Computed values

At the DFT (LDA) level, a slab cut parallel to the (001) plane of TiAl2 (about 12 Å thick, with Si for the outermost Al) shows an average distance from each atom to its closest neighbor of 2.694 Å, a thickness t measured between outermost atomic centres of 9.970 Å and a nearest-neighbour separation between a substitutional atom and the host film of 2.757 Å.
According to DFT-PBEsol, the marcasite iron ditelluride(010) surface (15.6 Å film) (remark: doubtful: it includes the strain energy of another functional's geometry) has a surface energy per unit area of 1.07 J/m2.
At the PBEsol+D3(BJ) level, InGa4Al3Sb8 in Pm (remark: doubtful: it includes the strain energy of another functional's geometry) shows a formation enthalpy of -0.03 eV per atom.
At the HSE06+D3(BJ) level, the BaAgAs(11-20) surface in P6_3/mmc (9.1 Å film) shows a computed electronic band gap of 0.97 eV.